* low-density a-InGaZnO$_{4}$ (ρ = 4.75 g/cm³), O atom (bonded to 1 Ga and 2 Zn; 3.91 Å from the defect) at an O vacancy (charge +2; the missing O was bonded to 2 In and 1 Zn; nearest metals Zn at 2.4 Å, Zn at 2.8 Å, In at 2.9 Å, Ga at 3.9 Å and Zn at 4.0 Å): LAK on r2SCAN geometries (remark: such values missed their lab check; a learned potential made the glass; includes a lasting rearrangement of the glass) quadrupole coupling C_Q of ¹⁷O 3.92 MHz
* amorphous 4:2:3 indium-gallium-zinc oxide, O atom (bonded to 2 In and 1 Ga; 3.37 Å from the defect) at an O vacancy (charge +2; the missing O was bonded to 2 In, 1 Ga and 1 Zn; nearest metals Ga at 2.0 Å, In at 2.1 Å, In at 2.5 Å, Zn at 2.6 Å and Zn at 3.2 Å): LAK on r2SCAN geometries (remark: such values missed their lab check; a learned potential made the glass) quadrupole coupling C_Q of ¹⁷O 3.44 MHz
* non-crystalline In-Zn oxide of metal composition In:Zn = 2:1, O atom (neighbours Zn at 1.88 Å (which has 4 O), In at 2.07 Å (5 O), In at 2.13 Å (5 O); 2.49 Å from the defect) at interstitial H (charge -1; as H on metal; nearest metals Zn at 1.6 Å, In at 2.1 Å, In at 3.1 Å, In at 3.6 Å and Zn at 3.6 Å): r2SCAN meta-GGA (remark: such values missed their lab check; a learned potential made the glass; usually not the lowest form at this charge) quadrupole coupling C_Q of ¹⁷O 5.31 MHz, field-gradient asymmetry η 0.40
* amorphous 1:2:1 indium-gallium-zinc oxide, O atom (bonded to 2 In and 2 Ga; 3.22 Å from the defect) at interstitial H (charge -1; as a hydroxyl; nearest metals Ga at 2.4 Å, In at 2.5 Å, Ga at 2.8 Å, Ga at 2.9 Å and In at 3.0 Å): r2SCAN meta-GGA (remark: such values missed their lab check; a learned potential made the glass; it may ionize in a larger cell; metals trap two of the electrons, and in HSE06 such forms are almost never as stable as charge +1; includes a lasting rearrangement of the glass) quadrupole coupling C_Q of ¹⁷O -2.29 MHz, field-gradient asymmetry η 0.66
* amorphous In-Ga-Zn oxide (In:Ga:Zn = 2:1:2), O atom (bonded to 2 In and 1 Zn; 3.95 Å from the defect) at an O vacancy holding two H (charge +2; as one H on metal and a hydroxyl; the missing O was bonded to 1 In, 1 Ga and 2 Zn; nearest metals Zn at 1.8 Å, Zn at 2.0 Å, Ga at 2.2 Å, In at 2.9 Å and Zn at 3.3 Å): r2SCAN meta-GGA (remark: such values missed their lab check; a learned potential made the glass) quadrupole coupling C_Q of ¹⁷O 4.18 MHz, field-gradient asymmetry η 0.84
* amorphous In2O3, O atom (bonded to 3 In at 2.04 to 2.07 Å), defect-free, quenched sample 3: LAK on r2SCAN geometries (remark: such values missed their lab check; a learned potential made the glass) quadrupole coupling C_Q of ¹⁷O 4.21 MHz
* non-crystalline Ga-Zn oxide of metal composition Ga:Zn = 1:2, O atom (bonded to 3 Ga and 1 Zn at 1.88 to 2.10 Å), undefected host, quenched structure no. 2: r2SCAN meta-GGA (remark: such values missed their lab check; a learned potential made the glass) quadrupole coupling C_Q of ¹⁷O 2.15 MHz, field-gradient asymmetry η 0.66
* non-crystalline In-Ga oxide of metal composition In:Ga = 1:5, O atom (bonded to 3 Ga; 2.77 Å from the defect) at an O vacancy (charge 0; the missing O was bonded to 3 Ga; nearest metals Ga at 1.4 Å, Ga at 1.5 Å, Ga at 2.3 Å, Ga at 2.7 Å and Ga at 3.4 Å): r2SCAN meta-GGA (remark: such values missed their lab check; a learned potential made the glass; includes a lasting rearrangement of the glass) quadrupole coupling C_Q of ¹⁷O 6.35 MHz, field-gradient asymmetry η 0.35
* amorphous In-Ga oxide (In:Ga = 2:1), O atom (bonded to 2 In and 1 Ga; 3.57 Å from the defect) at an O vacancy (charge 0; the missing O was bonded to 1 In and 2 Ga; nearest metals In at 1.7 Å, Ga at 1.8 Å, Ga at 2.5 Å, Ga at 3.3 Å and In at 3.4 Å): HSE06 on r2SCAN geometries (remark: such values missed their lab check; a learned potential made the glass; includes a lasting rearrangement of the glass) quadrupole coupling C_Q of ¹⁷O -5.64 MHz
* Ga$_{2}$O$_{3}$ in the amorphous phase, O atom (bonded to 3 Ga; 3.17 Å from the defect) at interstitial H (charge +1; as a hydroxyl; nearest metals Ga at 2.3 Å, Ga at 2.3 Å, Ga at 2.8 Å, Ga at 2.8 Å and Ga at 3.2 Å): LAK on r2SCAN geometries (remark: such values missed their lab check; a learned potential made the glass) quadrupole coupling C_Q of ¹⁷O 5.26 MHz
* amorphous 1:1:4 indium-gallium-zinc oxide, O atom (bonded to 1 Ga and 3 Zn; 2.59 Å from the defect) at interstitial H (charge +1; as a hydroxyl; nearest metals Zn at 2.3 Å, Zn at 2.4 Å, Zn at 2.4 Å, Zn at 2.6 Å and Zn at 2.7 Å): LAK on r2SCAN geometries (remark: such values missed their lab check; a learned potential made the glass; includes a lasting rearrangement of the glass) quadrupole coupling C_Q of ¹⁷O 2.27 MHz
* amorphous In-Zn oxide (In:Zn = 1:3), O atom (bonded to 4 Zn; 3.61 Å from the defect) at interstitial H (charge +1; as a hydroxyl; nearest metals Zn at 2.5 Å, Zn at 2.5 Å, Zn at 2.5 Å, Zn at 2.6 Å and Zn at 2.7 Å): HSE06 on r2SCAN geometries (remark: such values missed their lab check; a learned potential made the glass) quadrupole coupling C_Q of ¹⁷O 3.81 MHz
* amorphous In-Ga-Zn oxide (In:Ga:Zn = 2:2:1), O atom (bonded to 1 In, 1 Ga and 2 Zn at 1.88 to 2.18 Å), defect-free, quenched sample 2: r2SCAN with semicore states (remark: such values missed their lab check; a learned potential made the glass) quadrupole coupling C_Q of ¹⁷O 2.37 MHz
* non-crystalline Ga-Zn oxide of metal composition Ga:Zn = 1:1, O atom (bonded to 2 Ga and 1 Zn; 2.94 Å from the defect) at interstitial H (charge -1; as H on metal; nearest metals Zn at 1.7 Å, Zn at 1.9 Å, Ga at 2.4 Å, Ga at 3.2 Å and Zn at 3.3 Å): r2SCAN meta-GGA (remark: such values missed their lab check; a learned potential made the glass; usually not the lowest form at this charge) quadrupole coupling C_Q of ¹⁷O 4.85 MHz, field-gradient asymmetry η 0.20
* amorphous In-Ga-Zn oxide (In:Ga:Zn = 4:1:1), O atom (bonded to 2 In and 2 Ga at 1.88 to 2.63 Å), defect-free, quenched sample 2: r2SCAN with semicore states (remark: such values missed their lab check; a learned potential made the glass) quadrupole coupling C_Q of ¹⁷O 4.06 MHz
* amorphous In-Zn oxide (In:Zn = 1:1), O atom (bonded to 3 In and 1 Zn at 2.03 to 2.38 Å), defect-free, quenched sample 3: LAK on r2SCAN geometries (remark: such values missed their lab check; a learned potential made the glass) quadrupole coupling C_Q of ¹⁷O 2.08 MHz
* amorphous 1:3:2 indium-gallium-zinc oxide, O atom (bonded to 2 Ga and 1 Zn; 2.90 Å from the defect) at interstitial H (charge +1; as a hydroxyl; nearest metals Ga at 2.3 Å, Zn at 2.4 Å, Ga at 3.3 Å, Zn at 3.3 Å and Zn at 3.4 Å): HSE06 on r2SCAN geometries (remark: such values missed their lab check; a learned potential made the glass) quadrupole coupling C_Q of ¹⁷O 6.47 MHz
* amorphous 3:1:1 indium-gallium-zinc oxide, O atom (bonded to 2 In, 1 Ga and 1 Zn at 1.88 to 2.28 Å) (the higher in coupling of 2 such), undefected host, quenched structure no. 2: HSE06 on r2SCAN geometries (remark: such values missed their lab check; a learned potential made the glass) quadrupole coupling C_Q of ¹⁷O 3.05 MHz